Computed values

| Compound | Symmetry | Case | Theory | Remark | Result |
|---|---|---|---|---|---|
| Li8SnO6 | R-3 | holes | HSE06 + spin-orbit coupling | - | S (600 K, doping 1e+18 cm⁻³) 852 μV K⁻¹; S (600 K, doping 1e+19 cm⁻³) 654 μV K⁻¹; S (600 K, doping 1e+20 cm⁻³) 456 μV K⁻¹; S (600 K, doping 1e+21 cm⁻³) 259 μV K⁻¹ |
| tetragonal As1 Cu3 Se4 | I4̄2m | - | r²SCAN + spin-orbit coupling | The undoped crystal's own electrons and holes change the coefficient by 10 μV/K or more up to 10²¹ per cm³ at 300 K, up to 10²¹ at 600 K and up to 10²¹ at 900 K, and the second set's often at heavier doping and lower temperature too. Those values hang on the overlap, and on giving electrons and holes the same relaxation time. r2SCAN can close a real gap. HSE06 gives these bands no gap | Seebeck coefficient at zero doping and 300 K with 1/τ(E) ∝ DOS(E) 20 μV K⁻¹; Seebeck coefficient at zero doping and 600 K with 1/τ(E) ∝ DOS(E) 25 μV K⁻¹; Seebeck coefficient at zero doping and 900 K with 1/τ(E) ∝ DOS(E) 25 μV K⁻¹ |